Calculated properties

Compound	Symmetry	Method	Result
K3Lu(AsO4)2	P-3m1	r2SCAN meta-GGA	net magnetic moment 0.00 μB per atom
NiRuBe$_{2}$	#225	r2SCAN meta-GGA	net magnetic moment 0.00 μB per atom
NaAgO	#139	G0W0@r2SCAN (with r2SCAN's spin-orbit coupling added)	calculated least direct gap by G0W0 with spin-orbit coupling 3.03 eV; calculated excess of the least direct gap over the band gap by G0W0 with spin-orbit coupling 0.16 eV
ZrCdIn2	P4/mmm	DFT (PBEsol)	phonon-limited resistivity at 300 K along the best direction 8.21 μΩ cm; ratio of the highest to the lowest resistivity by direction 1.12; phonon-limited resistivity at 77 K by Ziman's formula 1.53 μΩ cm; rise of the phonon-limited resistivity with temperature at 300 K 0.354 % per K; Drude lifetime of the electrons at 300 K 20.9 fs; plasma energy in PBEsol 5.15 eV
MnF4	P43212	r2SCAN+U	volume 23.2 Å³ per atom
CdZnGe$_{2}$P$_{4}$	#82	a calculation of effective masses (r2SCAN on HSE06's structure, without spin-orbit coupling)	mean hole mass 0.45 mₑ; density-of-states mass of the electrons 0.45 mₑ; electron mass in the lightest direction 0.25 mₑ; electron mass in the heaviest direction 0.28 mₑ; electrons' distance to the next band at their edge 0.41 eV; density-of-states mass of the holes 0.64 mₑ
Na$_{4}$Ti$_{11}$O$_{24}$	#12	r2SCAN, of the electrons alone, at long wavelengths	refractive index 2.195; birefringence 0.250
AgSnF$_{5}$	#82	r2SCAN+rVV10	calculated Kane energy of the transition across the least direct gap 0.06 eV